- substitutional nitrogen impurity (N_O) in an amorphous oxide of In and Ga in the atomic ratio 1:1, at an O site originally bonded to Ga at 1.83 Å, In at 2.09 Å, In at 2.10 Å: DD-PBE0 (remark: a learned potential made the glass; not checked against measurements, and a related check on crystals missed; one site in one model; includes a lasting rearrangement of the glass) E_CBM - E(+/-) 1.58 eV, E(+/-) - E_VBM 1.87 eV
- β-phase Si3N4 (0001) surface with areal densities of 6.0 NH2/nm² and 6.0 NH/nm², band of the antisymmetric N-H stretch of weakly hydrogen-bonded NH2 bonded to Si (5 modes per cell) at the reacting site before the step Mo(CO)6 → Mo(CO)5* + CO, 1.5 nm² cell: PBEsol (remark: not checked against measurements) IIR per cell (E ⊥ surface) 38 km/mol
- TaNI3/ε-TaN(10-11) (N-terminated surface): r²SCAN+rVV10//rev-vdW-DF2 (remark: the same calculation in rev-vdW-DF2 missed its lab check; some starts fell apart, so it may be short-lived) E_f (vs. Ta(s), HI(g), NH3(g), H2(g)) -8.01 eV
- a-InGaZnO (In:Ga:Zn = 1:3:6), In atom (bonded to 4 O and 1 H; to 5 O without the defect; 1.92 Å from the defect) at an O vacancy holding one H (charge +1; as H on metal; the missing O was bonded to 1 In and 2 Zn; nearest metals Zn at 1.9 Å, In at 2.1 Å, Zn at 2.4 Å, Zn at 3.0 Å and Zn at 3.0 Å): r²SCAN (remark: such values missed their lab check, which had only other elements; a learned potential made the glass) ¹¹⁵In quadrupole coupling C_Q (eQV_zz/h) -307 MHz, EFG tensor asymmetry 0.58
- low-density amorphous InGaZnO4 (5.24 g/cm³), O atom (bonded to 1 In, 1 Ga and 1 Zn; 2.37 Å from the defect) at interstitial H (charge -1; as a hydroxyl; nearest metals Zn at 2.5 Å, In at 2.7 Å, In at 2.7 Å, Zn at 3.1 Å and In at 3.3 Å): r²SCAN (remark: not checked against measurements; a learned potential made the glass; it may ionize in a larger cell; metals trap two of the electrons, and in HSE06 such forms are almost never as stable as charge +1; includes a lasting rearrangement of the glass; without the cell's charged background, about 0.2 eV higher per unit of positive charge; with the core hole its sign may differ) O 1s binding energy shift in the initial-state approximation, relative to the O mean in the pristine film -0.53 eV, initial-state O 1s core-level binding energy shift relative to the same atom in the defect-free structure -0.15 eV
- C on Si's site near the interface of SiO2 on the polar faces of 4H-SiC, 0.8 Å into the 4H-SiC from interface 1, the Si face, (0001), of 4H-SiC against SiO2: r²SCAN (remark: one site in one model; a metastable level in HSE06; the same calculation in HSE06 missed its lab check) (0/-1) charge transition level above the VBM of 4H-SiC 2.37 eV
- wurtzite AlN with 16.7% Lu on the cation sublattice, (0001) film at -1% biaxial strain, one quasi-random Al40Lu8N48 cell, uniform polarization reversal through the layered hexagonal structure: r²SCAN (remark: not checked against measurements) polarization switching barrier 459.3 meV per formula unit, reaction energy of polarization switching, E_final − E_initial, without dopant rearrangement 3.5 meV per formula unit, switched charge density along c divided by two (Ps) 127.0 μC/cm²
- zincblende SiGe, interstitial C atom, an ordered alloy, charge +1, spin 1/2, about C2v symmetry, nucleus: Si with 4 Ge at 2.39 to 2.40 Å, 9.17 Å from the atom with the most spin, mean of 4 alike: r²SCAN on HSE06 geometries (remark: sensitive to the k-mesh) ∫(ρ↑ − ρ↓) dV over the atom's Voronoi cell 0.004 electrons
- an O vacancy near the interface of amorphous HfO2 on amorphous In3GaZn2O8, 0.0 Å into the amorphous HfO2 from interface 2, total charge 0, reaction: the O vacancy + H2 → 2 H on its cations: r²SCAN + harmonic transition-state theory (remark: one path at one site in one model; may include a change elsewhere in the stack; an end point may not be fully relaxed; only H's modes are counted; no tunnelling; not checked against measurements) ratio of reverse rate constants for H and D, kr(H)/kr(D), at 125 °C 1.8, ratio of reverse rate constants for H and D, kr(H)/kr(D), at 400 °C 1.6
- free pair of neutral zinc and thallium atoms, lowest electronic state found, spin-unrestricted: scalar-relativistic r²SCAN net number of unpaired electrons at 0.35 Å 3, net number of unpaired electrons at 0.45 Å 1, net number of unpaired electrons at 0.5 Å 1, net number of unpaired electrons at 0.6 Å 1, net number of unpaired electrons at 0.7 Å 1, net number of unpaired electrons at 0.8 Å 1
- bare Ru(0001), (2,4-dimethylpentadienyl)(ethylcyclopentadienyl)ruthenium adsorbed on a full inhibitor layer of (dimethylamino)trimethylsilane (bound by SiMe3(NMe2) → SiC5H14N* + ½ H2; 1.9 per nm²), less one molecule per cell,, 1.57 nm² cell: transition-state theory on rev-vdW-DF2//r²SCAN+rVV10 (remark: not checked against measurements; with estimated vibrations) activation energy of non-dissociative desorption at 250 °C (Arrhenius) 0.98 eV, 150 °C rate constant for desorption as the intact molecule, as log10(k/s⁻¹) 7.2, 250 °C rate constant for desorption as the intact molecule, as log10(k/s⁻¹) 9.4, 350 °C rate constant for desorption as the intact molecule, as log10(k/s⁻¹) 10.9
- Al-doped antipolar orthorhombic Pbca Hf0.5Zr0.5O2 with 6.25% Al on the cation sites and 1.56% charge-compensating O vacancies on the O sites, clamped to the polar phase's (001) plane at -3% biaxial strain, in its own lowest orientation, one quasi-random Hf15Zr15Al2O63 cell: HSE06 on r²SCAN+rVV10 geometries (remark: not checked against measurements) highest occupied level relative to that of the polar Pca2_1 film, aligned at the anions -0.10 eV, E_CBM − E_CBM(polar Pca21 film), aligned at the anions -0.14 eV
- free pair of neutral neon and bismuth atoms, lowest electronic state found, spin-unrestricted: scalar-relativistic r²SCAN total spin squared ⟨S²⟩ at an interatomic distance of 2 Å 3.75, total spin squared ⟨S²⟩ at an interatomic distance of 2.2 Å 3.75, total spin squared ⟨S²⟩ at an interatomic distance of 2.4 Å 3.75, total spin squared ⟨S²⟩ at an interatomic distance of 2.6 Å 3.75, total spin squared ⟨S²⟩ at an interatomic distance of 2.8 Å 3.75, total spin squared ⟨S²⟩ at an interatomic distance of 3 Å 3.75
- clean Cu(111) surface, tetrakis(dimethylamido)hafnium adsorbed on a full inhibitor layer of butylphosphonic acid (bound by BuPO3H2 → PC4H10O3* + ½ H2; 5.4 per nm²), less one molecule per cell,, 1.48 nm² cell: optB88-vdW//r²SCAN+rVV10 (remark: not checked against measurements; the reference layer relaxed to a lower form) E_ads of the molecule (negative = bound) -0.74 eV
- gaseous MoCl(NH2), name: amidochloromolybdenum: r²SCAN-D4//ωB97X-D3(BJ) (remark: not checked against measurements; a ground state's spin is unsure) EA_ad 1.10 eV, vertical detachment energy of the anion 1.55 eV
- polar o-phase (Pca21) Hf0.5Zr0.5O2 (111) film with 8 layers of metal ions and vacuum on both sides, polar axis c, Hf and Zr in alternate planes, with 4 × (O replaced by 2 F) on each face per 45 Å² cell: one-shot HSE06 on r²SCAN+rVV10 orbitals and geometries (remark: not checked against measurements; the k-mesh can miss a band edge) ionization energy at the positive polar face 8.07 eV, ionization energy of the negative polar surface 10.89 eV, E_vac − E_CBM at the positive polar face 3.88 eV, electron affinity of the negative polar surface 6.69 eV, computed Eg (counting any surface states) 4.19 eV
- free pair of neutral chlorine and niobium atoms, lowest electronic state found, head-on collision, by centre-of-mass energy: scalar-relativistic r²SCAN (remark: not checked against measurements) distance of closest approach at 1 eV 1.721 Å, distance of closest approach at 3 eV 1.660 Å, distance of closest approach at 10 eV 1.514 Å, distance of closest approach at 30 eV 1.307 Å, distance of closest approach at 100 eV 1.038 Å, distance of closest approach at 300 eV 0.795 Å
- the reaction HCl* + O* → OH* + Cl* on Rh(211): rev-vdW-DF2 (remark: a reactant or product has no intact minimum) Cl–H distance in the transition state, breaking bond 1.43 Å, H-O separation at the saddle point for the nascent bond 1.53 Å, magnitude of the imaginary frequency at the transition state in the rigid-slab approximation 386 cm^-1, net adsorbate charge at the transition state from Bader analysis -0.78 e
- 4H-carborundum, interstitial H atom adjacent to an As-on-Si substitution, 4H polytype, charge 0, Cs symmetry: HSE06 at r²SCAN's lattice mean separation of the defect's hydrogen atom from 3 neighbouring silicon atoms 1.805 Å
- a-InGaZnO (In:Ga:Zn = 1:2:1), O atom (bonded to 1 In and 2 Ga; to 2 In and 1 Ga without the defect; 1.84 Å from the defect) at an O vacancy holding one H (charge -1; as H on metal; the missing O was bonded to 1 In, 1 Ga and 1 Zn; nearest metals In at 2.0 Å, Zn at 2.1 Å, Ga at 2.6 Å, Ga at 3.2 Å and Zn at 3.5 Å): LAK on r²SCAN geometries (remark: such values missed their lab check; a learned potential made the glass; metals trap two of the electrons, and in HSE06 such forms are almost never as stable as charge +1; includes a lasting rearrangement of the glass) oxygen-17 quadrupolar coupling C_Q 2.85 MHz
- the reaction Al(acac)(CH3)2* → Al(CH3)2* + acac* on Mo(110), acac: acetylacetonate: harmonic transition-state theory on RPBE//rev-vdW-DF2 log10(kf/s⁻¹) at 200 °C 10.9, log10(kf/s⁻¹) at 300 °C 11.4, log10(kf/s⁻¹) at 400 °C 11.7, log10 of the backward rate constant in site⁻¹ s⁻¹ at 300 °C and unit coverages 10.6, log10 of the reactive sticking coefficient at 300 °C -4.6
- Al (aluminium) (space group Fm-3m), pair of substitutional silicon (replacing aluminum) and interstitial hydrogen atoms, 108-site supercell, 4.36 Å apart, sharing 1 host neighbour, H beside 4 Al: r²SCAN (remark: not checked against measurements) binding energy (positive for attraction) 0.009 eV
- gas-phase reaction SbMe2(NHMe) → SbMe2 + NHMe: a collision-limit estimate on r²SCAN-D4//PBE0-D3(BJ) (remark: not checked against measurements) log10 of the upper-bound first-order rate constant (s⁻¹) in the high-pressure limit at 200 °C -5.9, log10 of the upper-bound first-order rate constant (s⁻¹) in the high-pressure limit at 300 °C -1.6, log10 of the upper-bound first-order rate constant (s⁻¹) in the high-pressure limit at 400 °C 1.4
- dissociative attachment process e + TeO2Cl → Cl + TeO2⁻ in the gas phase: PBE0-D3(BJ)//ωB97X-D3(BJ) (remark: not checked against measurements) thermochemical onset at 0 K -0.91 eV
- reaction of the F⁻ anion with Si(NH2)3–NHSi(CH3)3 (model compound for SiCN) that cleaves the Si–N linkage in water, 3 further explicit waters, etchant at 1 mol/L, associative path: ωB97M-V/SMD//B3LYP-D4 (remark: this method missed its lab check; the change with temperature is unreliable; ωB97M-V's Si-N barriers are far below those from measured etch rates) free energy of activation ΔG_act (80 °C, max. rise from reactants or any prior minimum) 94.0 kJ mol⁻¹, log₁₀(k_TST/s⁻¹) per bond (80 °C, [etchant] = 1 M) -1.0
- wurtzite Ga0.75Sc0.25N with 12.5% La on the cation sublattice, stress-free, one quasi-random Ga30Sc12La6N48 cell: r²SCAN+rVV10 mean Z*⊥(Ga), perpendicular to c 2.73 e, mean Born dynamical charge of Ga along [0001] or [001] (c axis) 2.83 e, mean Z*⊥(La), perpendicular to c 3.81 e, mean Born dynamical charge of La along [0001] or [001] (c axis) 4.04 e, mean Z*⊥(Sc), perpendicular to c 3.11 e, mean Born dynamical charge of Sc along [0001] or [001] (c axis) 3.40 e
- hydrolytic breaking of the Si-Si bond by aqueous acid (H3O⁺) in silicon modeled as the cluster Si(SiH3)(OH)2-SiH3, 3 further explicit waters, etchant at 1 mol/L, direct path with no adduct: LC-ωPBE-D3(BJ)/SMD//B3LYP-D4 (remark: this method missed its lab check; probably too high, as the hydronium must stay beside the bond) relative Gibbs energy of the pre-reactive complex (25 °C, separated reactants as zero) 32.5 kJ mol⁻¹, ΔG(separated reactants → TS, 25 °C) for concerted Si–O formation, Si–Si cleavage and 3 H transfers 152.3 kJ mol⁻¹, G(product complex) − G(separated reactants) at 25 °C -55.1 kJ mol⁻¹
- NH2- and H-covered AlN(10-10), each outermost Al bearing one NH2 and each outermost N one H, reaction N-H* + SiH2Cl2 → N-SiH2Cl* + HCl (first ligand exchange), 0.93 nm² cell: r²SCAN+rVV10 Si-N bond length of the newly formed bond in the product 1.99 Å
- Cl substituting for Co at the Σ9 (221)[1-10] symmetric tilt grain boundary in fluorite CoSi2, one solute atom per 1.27 nm²: RPBE (remark: not checked against measurements) Rice-Wang ΔW_sep per solute, no solute migration to a better surface site after cleavage (< 0 embrittling) -3.93 eV
- unmodified anatase TiO2(001), etch step CHF3(g) → CF2 (near the surface, with no covalent bond to it) + F (on 1 Ti) + H (on 1 O) (CHF3 breaking its C-F bond), 1.28 nm² cell: r²SCAN+rVV10 (remark: not checked against measurements; a higher saddle may lie on the way; the saddle covers only a later part of the step; the saddle covers only part of the step) reverse activation barrier, Ea,rev 0.17 eV
- wurtzite AlN with Mg on 16.7% of the cation sites and Zr on 16.7% of the cation sites, (0001) film at -3% biaxial strain, one quasi-random Al32Mg8Zr8N48 cell: PBEsol (remark: not checked against measurements) a 3.153 Å, c-axis lattice constant 5.187 Å
- amorphous In-Ga-Zn oxide (In:Ga:Zn = 1:1:4), Zn atom (bonded to 4 O; 3.30 Å from the defect) at an O vacancy (charge 0; the missing O was bonded to 4 Zn; nearest metals Zn at 1.5 Å, Zn at 1.8 Å, Zn at 1.9 Å, Zn at 2.8 Å and Zn at 3.3 Å): LAK on r²SCAN geometries (remark: such values missed their lab check; a learned potential made the glass) zinc-67 quadrupolar coupling C_Q 25.3 MHz